Computed values

At the r2SCAN level, ZrNb7N8 (C2/m) (+1% biaxial strain in the (010) plane) shows a DOS within ~0.4 eV of E_F of 0.362 states/eV per atom.
At the PBEsol level, Fe2PtPd (P4/mmm) (spins alternating (110) planes) shows a DOS within ~0.4 eV of E_F of 1.026 states/eV per atom, a largest single-site spin moment (m_max) of 2.842 μ_B and a ΔE relative to the FM-initialized calculation of 52.71 meV per Fe atom.
At the PBE level, Ti6CN5 (C2/m) (+2% biaxial strain in the (100) plane) shows a DOS within ~0.4 eV of E_F of 0.373 states/eV per atom.
According to rVV10, monoclinic W3MoSe2Te6 (#6) (+0.5% (001) biaxial strain) has a DOS within ~0.4 eV of E_F of 0.299 states/eV per atom.
According to r2SCAN, hexagonal Ti3V2Ge3 (#193) (uniaxial strain ∥ [0001]: -1.6%) has a DOS within ~0.4 eV of E_F of 0.660 states/eV per atom, a ΔE vs. the undeformed cell of 4.395 meV per atom and a uniaxial stress σ (positive in tension) of -5.731 GPa.
According to r2SCAN, monoclinic ZrTiTa4Si12 (#3) (in the ZrTiV4Si12 lattice) has a DOS within ~0.4 eV of E_F of 0.218 states/eV per atom.
According to PBEsol, monoclinic WS2 (tungsten(IV) sulfide) (#14) (uniaxial strain ∥ [001]: -2%) has a DOS within ~0.4 eV of E_F of 0.244 states/eV per atom, a ΔE vs. the undeformed cell of 3.857 meV per atom and a uniaxial stress σ (positive in tension) of -3.768 GPa.
At the PBEsol level, cubic Co5N8 (#216) shows a DOS within ~0.4 eV of E_F of 0.626 states/eV per atom, a spin polarization P close to the Fermi level of 1.23 % and a largest single-site spin moment (m_max) of 0.179 μ_B.
According to PBE+D3(BJ), hexagonal WNb3S8 (#187) (remark: doubtful) has a DOS within ~0.4 eV of E_F of 0.515 states/eV per atom.
At the PBE+D3 level, hexagonal Cu3O2Se (#187) (pressure: 5 GPa) (remark: doubtful) shows a DOS within ~0.4 eV of E_F of 0.512 states/eV per atom.
According to LDA, Ti2NbCo8Cu (Pmm2) (+2% biaxial strain in the (001) plane) has a DOS within ~0.4 eV of E_F of 1.407 states/eV per atom.
According to PBE+D3(BJ), rock-salt cadmium(II) selenide (Pnma starting geometry) (remark: doubtful) has a DOS within ~0.4 eV of E_F of 0.165 states/eV per atom.
According to LDA, WZr3SeTe7 (Pm) has a DOS within ~0.4 eV of E_F of 0.574 states/eV per atom.
According to r2SCAN, tetragonal Ca3NiReSe7 (#107) (pressure: 4.5 GPa) has a DOS within ~0.4 eV of E_F of 0.514 states/eV per atom.
At the PBEsol level, monoclinic MnFe2 (#12) (ε = +2.4% along [001], all other strain components zero) shows a DOS within ~0.4 eV of E_F of 1.131 states/eV per atom, a largest single-site spin moment (m_max) of 1.536 μ_B, a ΔE vs. the undeformed cell of 7.497 meV per atom and a uniaxial stress σ (positive in tension) of 9.504 GPa.
According to PBE, monoclinic La2Mn3Ir3Ge4 (#10) ((001) biaxial strain, ε_∥ = +1.5%, ε_⊥ = 0) has a DOS within ~0.4 eV of E_F of 0.615 states/eV per atom, a spin polarization P close to the Fermi level of -30.15 % and a largest single-site spin moment (m_max) of 3.154 μ_B.
At the r2SCAN level, monoclinic InGaTeSe (#10) (uniaxial strain ∥ [001]: -1.6%) shows a DOS within ~0.4 eV of E_F of 0.349 states/eV per atom, a ΔE vs. the undeformed cell of 0.967 meV per atom and a uniaxial stress σ (positive in tension) of -0.655 GPa.
According to PBE, Fe3TlSe3 (P63/m) (no spin) has a DOS within ~0.4 eV of E_F of 1.304 states/eV per atom and a ΔE relative to the FM-initialized calculation of 237.4 meV per Fe atom.
According to RPBE, monoclinic Co8Si3Ge (#6) has a DOS within ~0.4 eV of E_F of 0.962 states/eV per atom, a spin polarization P close to the Fermi level of -15.53 % and a largest single-site spin moment (m_max) of 0.616 μ_B.
According to LAK, Cr7MoN8 (Cm) (+1.5% biaxial strain in the (001) plane) (remark: doubtful) has a DOS within ~0.4 eV of E_F of 0.534 states/eV per atom.
According to PBEsol, tetragonal Zr2CN (#123) has a DOS within ~0.4 eV of E_F of 0.246 states/eV per atom and a total-energy difference E − E(ordered R-3m) of -3.601 meV per atom.
At the RPBE level, trigonal Fe3Co4Ni2Si3 (#164) (+2% (0001) biaxial strain) shows a DOS within ~0.4 eV of E_F of 0.801 states/eV per atom, a spin polarization P close to the Fermi level of -49.10 % and a largest single-site spin moment (m_max) of 2.927 μ_B.
At the optB88-vdW level, delta3-molybdenum mononitride (+2.25% (0001) biaxial strain) shows a DOS within ~0.4 eV of E_F of 0.382 states/eV per atom.
According to PBEsol, monoclinic Mn5Ga3Al2 (#12) (spin-polarized, FM) has a DOS within ~0.4 eV of E_F of 0.564 states/eV per atom, a spin polarization P close to the Fermi level of -35.57 % and a largest single-site spin moment (m_max) of 2.488 μ_B.
According to optB88-vdW, hexagonal NaLaPd10 (#191) has a DOS within ~0.4 eV of E_F of 0.823 states/eV per atom.
According to PBEsol, rhombohedral Al4HfZrC5 (#160) (+0.75% (0001) biaxial strain) has a DOS within ~0.4 eV of E_F of 0.167 states/eV per atom, a ΔE vs. the undeformed cell of 1.945 meV per atom and an average in-plane stress (tensile positive) of 3.510 GPa.
According to LDA, orthorhombic TaPt2Si3 (#26) (in the VPt2Si3 lattice) has a DOS within ~0.4 eV of E_F of 0.262 states/eV per atom.
At the PBEsol level, orthorhombic MnFe2Ni9 (#65) (-0.5% (001) biaxial strain) shows a DOS within ~0.4 eV of E_F of 0.836 states/eV per atom, a spin polarization P close to the Fermi level of -33.38 %, a largest single-site spin moment (m_max) of 3.215 μ_B, a ΔE vs. the undeformed cell of 0.445 meV per atom and an average in-plane stress (tensile positive) of -1.378 GPa.
According to PBEsol, rhombohedral Si7C6Ge (#160) (pressure: 8 GPa) has a DOS within ~0.4 eV of E_F of 0.122 states/eV per atom.
At the RPBE level, hexagonal Ag4CTe6O (#189) shows a DOS within ~0.4 eV of E_F of 0.491 states/eV per atom.
According to PBEsol, monoclinic HfVTi2O8 (#3) (remark: doubtful) has a DOS within ~0.4 eV of E_F of 0.267 states/eV per atom and a spin polarization P close to the Fermi level of 90.03 %.
According to WC, Pt2Ge3 (Pnma) (+2.4% uniaxial strain along [001]) has a DOS within ~0.4 eV of E_F of 0.272 states/eV per atom.